Calculated properties

formula, space group, method, maximum on-site magnetic moment [Bohr magnetons], saturation magnetisation μ_0M_s [T], "lowest energy among non-FM spin configurations, referenced to FM [meV per magnetic atom]"
Ar2FeScF6, "Fm-3m, #225", r²SCAN+U, 4.16, 0.00, -2